According to r2SCAN+rVV10, a-Bi0.58Hf0.24Ta0.18O1.8 (remark: a learned potential made the glass; this method failed its lab check; its conductivities tend to be low) has an Allen-Feldman thermal conductivity at 100 K of 0.313 W/(m·K), an Allen-Feldman thermal conductivity at 150 K of 0.420 W/(m·K), an Allen-Feldman thermal conductivity at 200 K of 0.500 W/(m·K), an Allen-Feldman thermal conductivity at 250 K of 0.557 W/(m·K), an Allen-Feldman thermal conductivity at 400 K of 0.646 W/(m·K) and an Allen-Feldman thermal conductivity at 500 K of 0.672 W/(m·K).
At the r2SCAN+rVV10 level, amorphous C78H22 at 1.854 g/cm³ (remark: a learned potential made the glass; this method failed its lab check; its conductivities tend to be low) shows an Allen-Feldman thermal conductivity at 600 K of 1.72 W/(m·K).
At the r2SCAN+rVV10 level, amorphous Ta67Ti13Ge12Hf8 oxide (remark: a learned potential made the glass; this method failed its lab check; its conductivities tend to be low) shows an Allen-Feldman thermal conductivity at 100 K of 0.359 W/(m·K), an Allen-Feldman thermal conductivity at 150 K of 0.487 W/(m·K), an Allen-Feldman thermal conductivity at 200 K of 0.581 W/(m·K), an Allen-Feldman thermal conductivity at 250 K of 0.651 W/(m·K), an Allen-Feldman thermal conductivity at 400 K of 0.772 W/(m·K) and an Allen-Feldman thermal conductivity at 500 K of 0.813 W/(m·K).
At the r2SCAN+rVV10 level, a-Bi0.61Al0.32Ge0.07O1.53 (remark: a learned potential made the glass; this method failed its lab check; its conductivities tend to be low) shows an Allen-Feldman thermal conductivity at 600 K of 0.592 W/(m·K).
According to r2SCAN+rVV10, amorphous H32N31Si30B7 at 2.419 g/cm³ (remark: a learned potential made the glass; this method failed its lab check; its conductivities tend to be low) has an Allen-Feldman thermal conductivity at 600 K of 1.14 W/(m·K).
According to r2SCAN+rVV10, amorphous Si88Al12 oxynitride with 37% N (remark: a learned potential made the glass; this method failed its lab check; its conductivities tend to be low) has an Allen-Feldman thermal conductivity at 100 K of 0.445 W/(m·K), an Allen-Feldman thermal conductivity at 150 K of 0.681 W/(m·K), an Allen-Feldman thermal conductivity at 200 K of 0.858 W/(m·K), an Allen-Feldman thermal conductivity at 250 K of 0.989 W/(m·K), an Allen-Feldman thermal conductivity at 400 K of 1.23 W/(m·K) and an Allen-Feldman thermal conductivity at 500 K of 1.31 W/(m·K).
According to r2SCAN+rVV10, a-As0.37Se0.34Te0.29 (remark: a learned potential made the glass; this method failed its lab check; its conductivities tend to be low) has an Allen-Feldman thermal conductivity at 600 K of 0.136 W/(m·K).
At the r2SCAN+rVV10 level, amorphous zirconium hafnium oxide (Zr0.67Hf0.33O2) (remark: a learned potential made the glass; this method failed its lab check; its conductivities tend to be low) shows an Allen-Feldman thermal conductivity at 100 K of 0.462 W/(m·K), an Allen-Feldman thermal conductivity at 150 K of 0.658 W/(m·K), an Allen-Feldman thermal conductivity at 200 K of 0.802 W/(m·K), an Allen-Feldman thermal conductivity at 250 K of 0.904 W/(m·K), an Allen-Feldman thermal conductivity at 400 K of 1.06 W/(m·K) and an Allen-Feldman thermal conductivity at 500 K of 1.11 W/(m·K).
According to r2SCAN+rVV10, amorphous Si63Zn37 oxide (remark: a learned potential made the glass; this method failed its lab check; its conductivities tend to be low) has an Allen-Feldman thermal conductivity at 100 K of 0.410 W/(m·K), an Allen-Feldman thermal conductivity at 150 K of 0.540 W/(m·K), an Allen-Feldman thermal conductivity at 200 K of 0.628 W/(m·K), an Allen-Feldman thermal conductivity at 250 K of 0.691 W/(m·K), an Allen-Feldman thermal conductivity at 400 K of 0.802 W/(m·K) and an Allen-Feldman thermal conductivity at 500 K of 0.843 W/(m·K).
According to r2SCAN+rVV10, amorphous indium zinc tin oxide (Zn/(In+Zn+Sn) = 0.13, Sn/(In+Zn+Sn) = 0.09) (remark: a learned potential made the glass; this method failed its lab check; its conductivities tend to be low) has an Allen-Feldman thermal conductivity at 100 K of 0.459 W/(m·K), an Allen-Feldman thermal conductivity at 150 K of 0.604 W/(m·K), an Allen-Feldman thermal conductivity at 200 K of 0.704 W/(m·K), an Allen-Feldman thermal conductivity at 250 K of 0.772 W/(m·K), an Allen-Feldman thermal conductivity at 400 K of 0.872 W/(m·K) and an Allen-Feldman thermal conductivity at 500 K of 0.901 W/(m·K).
According to r2SCAN+rVV10, a-Hf0.56Al0.35Si0.09O1.82 (remark: a learned potential made the glass; this method failed its lab check; its conductivities tend to be low) has an Allen-Feldman thermal conductivity at 600 K of 0.980 W/(m·K).
According to r2SCAN+rVV10, a-Zr0.36La0.26Si0.26Al0.12O1.81 (remark: a learned potential made the glass; this method failed its lab check; its conductivities tend to be low) has an Allen-Feldman thermal conductivity at 600 K of 0.906 W/(m·K).
At the r2SCAN+rVV10 level, amorphous Ge23Sb18Te48Se11 (remark: a learned potential made the glass; this method failed its lab check; its conductivities tend to be low) shows an Allen-Feldman thermal conductivity at 100 K of 0.136 W/(m·K), an Allen-Feldman thermal conductivity at 150 K of 0.141 W/(m·K), an Allen-Feldman thermal conductivity at 200 K of 0.144 W/(m·K), an Allen-Feldman thermal conductivity at 250 K of 0.145 W/(m·K), an Allen-Feldman thermal conductivity at 400 K of 0.146 W/(m·K) and an Allen-Feldman thermal conductivity at 500 K of 0.146 W/(m·K).
At the r2SCAN+rVV10 level, a-Ta0.2Te0.8Ox (remark: a learned potential made the glass; this method failed its lab check; its conductivities tend to be low) shows an Allen-Feldman thermal conductivity at 600 K of 0.618 W/(m·K).
At the r2SCAN+rVV10 level, a-Te0.79Se0.21 (remark: a learned potential made the glass; this method failed its lab check; its conductivities tend to be low) shows an Allen-Feldman thermal conductivity at 600 K of 0.150 W/(m·K).
At the r2SCAN+rVV10 level, a-TiHfOx (Ti:Hf = 85:15) (remark: a learned potential made the glass; this method failed its lab check; its conductivities tend to be low) shows an Allen-Feldman thermal conductivity at 100 K of 0.473 W/(m·K), an Allen-Feldman thermal conductivity at 150 K of 0.703 W/(m·K), an Allen-Feldman thermal conductivity at 200 K of 0.874 W/(m·K), an Allen-Feldman thermal conductivity at 250 K of 0.997 W/(m·K), an Allen-Feldman thermal conductivity at 400 K of 1.20 W/(m·K) and an Allen-Feldman thermal conductivity at 500 K of 1.26 W/(m·K).